{"compound": "Rb2Mg3NpF12", "space_group": "R-3m", "method": "r²SCAN shifted to the HSE06 gap", "threshold energy for direct absorption of 1 per micrometer [eV]": 5.97, "theoretical absorption threshold measured from the band-gap energy [eV]": 2.00, "threshold energy for direct absorption of 10 per micrometer [eV]": 7.14, "absorption coefficient at 589 nm from direct transitions [per μm]": 0.00, "theoretical maximum power conversion efficiency of a 0.5 μm thick solar cell from direct absorption [%]": 0.0}